Simulation summary

[AM05] GaAl3BAs5 (R3m) (remark: doubtful: it includes the strain energy of another functional's geometry): E_form = -0.18 eV/atom
[HSE06] IrSnTe (P21/c): E_form = -0.49 eV/atom
[OFR2] LaCu2GaGe (I4mm): E_form = -0.56 eV/atom
[r2SCAN] WC2 (R-3m): E_form = 1.21 eV/atom
[PBEsol] Al3CuNi2 (Imma): E_form = -0.41 eV/atom
[PBEsol] CdPbTeO6 (P312): E_form = -1.01 eV/atom
[PET-OMAD-S (machine-learned potential)] palladium monosilicide (PdSi) (P2_13): E_form = -0.49 eV/atom [observed: PdSi (Pnma): formation enthalpy = -57.7 kJ/mol (298 K)]
[r2SCAN] HfTiBS (R3m): E_form = -1.21 eV/atom
[r2SCAN] CuAlSO (P2/m): E_form = -1.32 eV/atom
[PET-MAD-S 1.6 (machine-learned potential)] InGa3PSb2As (Pmm2): E_form = -0.29 eV/atom
[PBEsol] LiBeAs (P6_3/mmc): E_form = -0.02 eV/atom
[r2SCAN] NbRhZn (I4mm): E_form = -0.33 eV/atom
[TPSS] PtAlSi (F-43m): E_form = -0.65 eV/atom
[PET-OMat-S (machine-learned potential)] LiAlC (F-43m): E_form = -0.16 eV/atom
[LDA] AuSnIn2 (Pm): E_form = -0.10 eV/atom
[r2SCAN] CaPdSiN (P4/nmm): E_form = -1.07 eV/atom